Simulation summary

Calculations on the reaction Si(OH)(OtBu)3 → C12H27O4Si* + H* (by O-H scission; Si(OH)(OtBu)3 = tris(tert-butoxy)(hydroxy)silane) at a full inhibitor layer of aniline (bound by aniline → C6H6N* + ½ H2; 1.9 per nm²), less one molecule per cell, on pristine Ru(0001) (1.57 nm² cell) with rev-vdW-DF2//r2SCAN+rVV10 (remark: not checked against measurements; an unconfirmed saddle) yield an energy of the transition state with respect to the separated reactants of -1.47 eV, an activation energy from the adsorbed state of 0.03 eV and an inhibitor-induced shift in transition-state energy (inhibited minus uninhibited surface, each at its best site) of -0.61 eV. Calculations on the reaction [C4H12NSi]* + RuCpEt(CO)2 → [C4H12NSi]Ru(C5H5)Et(CO)* + CO (RuCpEt(CO)2 = dicarbonyl(cyclopentadienyl)(ethyl)ruthenium) at a full inhibitor layer of bis(dimethylamino)dimethylsilane (bound by SiMe2(NMe2)2 + H* → SiC4H12N* + C2H7N; 2.1 per nm²), less one molecule per cell, on a-SiO2 (4.1 OH/nm²) (1.45 nm² cell) with rev-vdW-DF2//r2SCAN+rVV10 (remark: not checked against measurements; an unconfirmed saddle; one patch of a glass that a learned potential made; the reference layer relaxed to a lower form; the slab has a lower form) yield an energy of the transition state with respect to the separated reactants of 1.91 eV and an activation energy from the adsorbed state of 2.63 eV. Calculations on the reaction [C6H5N]H* + CoCp(CO)2 → [C6H5N]Co(CO)2* + CpH (CoCp(CO)2 = dicarbonyl(cyclopentadienyl)cobalt) at a full inhibitor layer of aniline (bound by aniline → C6H6N* + ½ H2; 2.0 per nm²), less one molecule per cell, on pristine Co(0001) (1.47 nm² cell) with rev-vdW-DF2//r2SCAN+rVV10 (remark: not checked against measurements; other bonds change too) yield an energy of the transition state with respect to the separated reactants of -1.44 eV, an activation energy from the adsorbed state of 1.28 eV and a ΔE_rxn (separated reactants → adsorbed products) of -2.32 eV. With r2SCAN+rVV10, we obtain for the reaction [C4H9S]* + MoCl5 → Cl* + [C4H9S]MoCl4 at a full inhibitor layer of butanethiol (bound by BuSH → C4H9S* + ½ H2; 6.5 per nm²) on bare NiAl(110) surface (0.92 nm² cell) (remark: not checked against measurements; an inhibitor lifts off the surface, over an unknown barrier; from a constrained structure, not a true saddle; includes a rearrangement of the surface; the top is only an upper limit; the top may be a constrained point on the way into the layer) an energy of the transition state with respect to the separated reactants of 1.10 eV. With optB88-vdW//r2SCAN+rVV10, we obtain for the reaction [C6H5N]H* + Mo(NMe2)4 → [C6H5N]Mo(NMe2)3* + HNMe2 (Mo(NMe2)4 = tetrakis(dimethylamido)molybdenum) at a full inhibitor layer of aniline (bound by aniline → C6H6N* + ½ H2; 2.7 per nm²), less one molecule per cell, on pristine W(110) (1.48 nm² cell) (remark: not checked against measurements) an energy of the transition state with respect to the separated reactants of 0.01 eV, a ΔE_rxn (separated reactants → adsorbed products) of -0.77 eV and a reaction energy from the separated reactants to the separated products of -0.86 eV. With r2SCAN+rVV10, we obtain for the reaction RuCpEt(CO)2 → Ru(C5H5)Et(CO)* + CO* (RuCpEt(CO)2 = dicarbonyl(cyclopentadienyl)(ethyl)ruthenium) at a full inhibitor layer of bis(dimethylamino)dimethylsilane (bound by SiMe2(NMe2)2 → SiC4H12N* + C2H6N*; 1.1 per nm²) on bare TiN(100) (1.78 nm² cell) (remark: not checked against measurements; from a constrained structure, not a true saddle) an energy of the transition state with respect to the separated reactants of 0.38 eV and an inhibitor-induced shift in transition-state energy (inhibited minus uninhibited surface, each at its best site) of 1.00 eV. Calculations on the reaction HfCp(OMe)3 → Hf(C5H5)(OMe)2* + OMe* (HfCp(OMe)3 = (cyclopentadienyl)trimethoxohafnium) at a full inhibitor layer of acetylacetone (enol) (bound by Hacac → C5H7O2* + ½ H2; 2.7 per nm²) on pristine Cu(111) (1.48 nm² cell) with rev-vdW-DF2//r2SCAN+rVV10 (remark: not checked against measurements; an unconfirmed saddle; the inhibitors move aside, over an unknown barrier) yield an energy of the transition state with respect to the separated reactants of 0.04 eV, an activation energy from the adsorbed state of 0.50 eV and an inhibitor-induced shift in transition-state energy (inhibited minus uninhibited surface, each at its best site) of 0.21 eV. With rev-vdW-DF2//r2SCAN+rVV10, we obtain for the reaction [C4H9S]* + ZrCl4 → Cl* + [C4H9S]ZrCl3 at a full inhibitor layer of butanethiol (bound by BuSH + OH* → C4H9S* + H2O; 3.3 per nm²), less one molecule per cell, on a-HfO2 (6.7 OH/nm²) (1.19 nm² cell) (remark: not checked against measurements; from a constrained structure, not a true saddle; one patch of a glass that a learned potential made) an energy of the transition state with respect to the separated reactants of -0.91 eV and an activation energy from the adsorbed state of 0.59 eV.